LaCo₄Sn₃Sb₉ (#146), temperature: 300, bands: hse06, carriers: electrons, doping: 19
functional: AMSET without the carriers' screening of phonons (r2SCAN's bands fitted to HSE06's, with spin-orbit coupling)
μ_n at 300 K from AMSET: 166 cm²/Vs
μ_e (AMSET, 300 K, second-best axis): 172 cm²/Vs
POP share of the total electron scattering rate at 300 K (pure crystal): 96 %
electron POP scattering rate at 300 K (undoped crystal): 20.4 per ps
electron mobility at n = 10¹⁹ cm⁻³ and 300 K (AMSET): 141 cm²/Vs
AMSET n-type conductivity at 300 K for n = 10¹⁹ cm⁻³: 226 S/cm

B₂P₂H₁₀ (#1)
functional: hybrid DFT (HSE06)
calculated electronic band gap: 6.47 eV

CsSnBi (#44)
functional: DFT (r2SCAN)
largest principal value of the r2SCAN BTE lattice thermal conductivity tensor at 300 K: 0.25 W/m·K

RbNbSe₃ (#19)
functional: hybrid DFT (HSE06)
calculated smallest direct gap: 1.22 eV